[vdW-DF3-opt2] monoclinic TiZrHf2S8 in Pm, no. 6 (remark: doubtful: it includes the strain energy of another functional's geometry): energy of mixing from HfZrS4 and HfTiS4 in the P2/m structure = 6.733 meV/atom